## TaP in P63/mmc
PET-OMAD-S (machine-learned potential) results
atomic volume: 15.4 Å³/atom

## barium tritelluride (100) surface in No. 113, 4.0-Å-thick slab
PBEsol results
calculated E_gap: 0.62 eV

## HfTiGeSi3 in C2, (100) surface, 6.4 Å film
PBEsol results
specific surface energy: 1.89 J/m²

## zinc-blende ZnS in F-43m, (110) surface, 3.8 Å film
PBE+D3(BJ) results
calculated E_gap: 3.11 eV
measured: bulk ZnS (β, F-43m): band gap = 3.6 eV (0 K)

## B2 cobalt aluminide (110) surface in No. 221, 12.0-Å-thick slab
r2SCAN results
remark: doubtful: it includes the strain energy of another functional's geometry
specific surface energy: 2.45 J/m²

## Pb5Se2Te3 in C2/m, (010) surface, 12.6 Å film
PBEsol results
mean nearest-neighbour distance: 2.957 Å
separation of the film's two opposite outermost atomic planes: 9.780 Å
shortest interatomic distance d_min: 2.838 Å

## Ag₃In in No. 12
r2SCAN results
DOS near EF (about ±0.4 eV): 0.268 states/eV per atom

## Cd₃BeS₂Se₂ in No. 35, gallium incorporated on the beryllium sublattice, on 1 of 4 sublattice sites
r2SCAN results
calculated largest energy gap near the Fermi level: 1.509 eV
calculated ε(lowest unoccupied) − ε(highest occupied): 0.000 eV

## TaWSSe₃ in No. 156, chlorine incorporated on the sulfur sublattice, on 1 of 4 sublattice sites
r2SCAN results
remark: doubtful: it includes the strain energy of another functional's geometry
substitution energy: -0.62 eV

## AuMnSn in F-43m, Zn substituting for Mn, 25% Zn
PBEsol results
cell parameter a: 6.266 Å
mean dopant–neighbour distance over the 4 closest atoms: 2.715 Å
relative change in mean atomic volume: 0.211 %

## calcium magnesium silicide (010) surface in No. 62, 11.0-Å-thick slab
PBE results
conduction band minimum below the vacuum level: 2.86 eV

## In₂Ga₄PAs₅ in No. 6
PBE results
cell parameter a: 7.195 Å
b: 4.139 Å
lattice parameter c: 10.13 Å

## Ag in R-3m, (10-11) surface, 9.8 Å film
LDA results
work function φ: 4.87 eV
measured: Ag (phase not stated): work function = 4.3 eV (vacuum work function)

## nickel trialuminide (112̄0) surface in No. 166, 4.2-Å-thick slab
PET-OMat-S (machine-learned potential) results
specific surface energy: 1.27 J/m²

## ordered Sn₀.₂₅Ge₀.₇₅Se₀.₅Te₀.₅ in No. 6, neutral tin on the tellurium site (6-fold site), 32 atoms per supercell
PBE results
calculated ε(lowest unoccupied) − ε(highest occupied): 0.000 eV

## TiSiC₂ in No. 156, boron incorporated on the silicon sublattice (site 2 of 3), on 1 of 9 sublattice sites
PBEsol results
cell parameter a: 3.165 Å
lattice parameter c: 15.74 Å
mean dopant–neighbour distance over the 4 closest atoms: 1.770 Å
relative change in mean atomic volume: -1.763 %

## NiAs-type vanadium phosphide (101̄0) surface in No. 194, 5.3-Å-thick slab
PBE results
remark: doubtful: it includes the strain energy of another functional's geometry
specific surface energy: 1.57 J/m²

## ordered Ta₀.₅Nb₀.₅Al₃ in No. 12, neutral vacancy on the aluminum sublattice (next to 8 Al, 3 Nb and 1 Ta), 24 atoms per supercell
PBEsol results
mean radial shift ⟨Δr⟩ of the defect's first neighbours (negative if inward): -0.054 Å
maximum atomic displacement in the host lattice: 0.139 Å

## ordered Hf₀.₅Ti₀.₅O₂ in No. 7, neutral vacancy on the titanium sublattice, 24-site supercell, all Δμ = 0 relative to the elemental phases
AM05 results
remark: doubtful: it includes the strain energy of another functional's geometry
defect formation energy: 15.46 eV

## Li₂HfN₂ (101̄1) surface in No. 164, 10.0-Å-thick slab
PW91 results
conduction band minimum below the vacuum level: 2.01 eV

## ordered Si₀.₅Ge₀.₄Sn₀.₁ in No. 160
PET-OMAD-S (machine-learned potential) results
modulus of rigidity (Hill average): 37.34 GPa
polycrystalline Young's modulus (Hill): 95.42 GPa
c11: 127.7 GPa
c12: 45.88 GPa
c13: 39.57 GPa
c33: 138.0 GPa

## MoP in P-6m2, (11-20) surface, 9.7 Å film
PBE results
DOS near EF (about ±0.2 eV): 0.909 states/eV per atom

## KBa₄Sb₃O in No. 69, yttrium incorporated on the barium sublattice, on 1 of 16 sublattice sites
PET-OMat-S (machine-learned potential) results
substitution energy: 0.14 eV

## CsInI₂ (101̄0) surface in No. 164, 9.0-Å-thick slab
PBEsol results
ionisation energy: 5.23 eV